DFT (PBEsol) predicts that BaLaSn2O6 [Fm-3m] (on the lattice of BaLaAl2O6) (remark: doubtful: the average over energy may be far from the value at the Fermi level itself, and can even change the other way) has a N(E) within ~0.2 eV of EF of 0.602 states/eV per atom.

hybrid DFT (HSE06) gives Sr₂CuN₂ [I4/mmm] a N(E) within ~0.2 eV of EF of 0.613 states/eV per atom.

hybrid DFT (HSE06) gives Sc₄O [Pm-3m] a N(E) within ~0.2 eV of EF of 1.187 states/eV per atom.

DFT (PBEsol) gives TiPdAl₅ [P4/mmm] a N(E) within ~0.2 eV of EF of 0.498 states/eV per atom, a G_Hill of 56.41 GPa, an E_Hill of 145.5 GPa, a second-order elastic constant C11 of 204.6 GPa, a second-order elastic constant C12 of 47.09 GPa and a second-order elastic constant C13 of 87.19 GPa.

DFT (r2SCAN) predicts that Nb₂VRh [P4/mmm] (under biaxial strain of +4.5% in the (001) plane, other dimensions fixed) has a N(E) within ~0.2 eV of EF of 0.921 states/eV per atom, a ⟨vF⟩ of 3.004 10⁵ m/s, a strain energy Es of 84.76 meV per atom and a mean biaxial stress (tension positive) of 17.32 GPa.

r²SCAN+SOC gives CaMn2As2 [P-3m1] (+3% biaxial strain in the (0001) plane) (remark: not the ground state) a N(E) within ~0.2 eV of EF of 0.218 states/eV per atom, a maximum atom-resolved spin moment of 4.402 μ_B and a highest atom-resolved orbital moment mL in absolute value of 0.005 μ_B.

Experiment gives CoNi (Fm-3m) an ordered moment of 1.8 μB (for Co, neutron diffraction). HISS gives CoNi [Pm-3m] a N(E) within ~0.2 eV of EF of 0.607 states/eV per atom, a near-EF spin polarization of -66.65 % and a maximum atom-resolved spin moment of 2.130 μ_B.

rev-vdW-DF2 predicts that BaCd₂AuZn [I4mm] (in the BaMg₂AuZn lattice) has a N(E) within ~0.2 eV of EF of 0.601 states/eV per atom.

vdW-DF3-opt1 gives La₄CuIn₃ [Pmm2] (ε_[010] = +1%, uniaxial) a N(E) within ~0.2 eV of EF of 1.037 states/eV per atom, a strain energy Es of 0.192 meV per atom and a σ (uniaxial, tension positive) of 0.301 GPa.

hybrid DFT (HSE06) gives AuCd₂Ga [R3m] (in the AuIn₂Ga lattice) a N(E) within ~0.2 eV of EF of 0.332 states/eV per atom and a ⟨vF⟩ of 11.51 10⁵ m/s.

HISS predicts that YAu₂Zn₃ [P6/mmm] has a N(E) within ~0.2 eV of EF of 0.284 states/eV per atom.

rMS-RPBEl predicts that SrNiRuGe2 [I-4m2] (+3% biaxial strain in the (001) plane, other dimensions held) has a N(E) within ~0.2 eV of EF of 0.468 states/eV per atom, a strain energy Es of 19.91 meV per atom and a mean biaxial stress (tension positive) of 5.537 GPa.

SG4 gives La₄NiAl₃ [Pmm2] a N(E) within ~0.2 eV of EF of 1.086 states/eV per atom.

Measurements on unstrained FePd3 (Cu3Au (L1_2) type, ordered, Pm-3m) find an ordered moment of 3 μB (for Fe, extrapolated to 0 K, neutron diffraction and magnetization). DFT (PBEsol) predicts that L12 FePd₃ [Pm-3m] ((110) biaxial strain, ε = +4.5%) has a N(E) within ~0.2 eV of EF of 0.918 states/eV per atom, a ⟨vF⟩ of 2.914 10⁵ m/s, a near-EF spin polarization of -49.19 %, a maximum atom-resolved spin moment of 3.373 μ_B, a strain energy Es of 57.55 meV per atom and a mean biaxial stress (tension positive) of 13.66 GPa.

DFT (r2SCAN) predicts that BaAg₂PtAu [I4mm] has a N(E) within ~0.2 eV of EF of 0.320 states/eV per atom, a ħω_p (directional average) of 4.401 eV, a ħω_p,ab of 3.976 eV, a c-axis Drude plasma frequency of 5.147 eV, an orientationally averaged ρλ figure of merit of 19.34 10⁻¹⁶ Ω m² and a ρλ perpendicular to the c-axis of 25.04 10⁻¹⁶ Ω m².

HSE06+D3(BJ) gives 2H-NbSe2 [P63/mmc] a N(E) within ~0.2 eV of EF of 0.732 states/eV per atom.